| Crystal | Space group | Method | Remark | Excess enthalpy over a mechanical mixture of C2/m Si2SSe3 and C2/m Si2OSe3 [meV atom⁻¹] |
|---|---|---|---|---|
| OSSe6Si4 | #8 | DFT-LDA | doubtful: it includes the strain energy of another functional's geometry | -3.105 |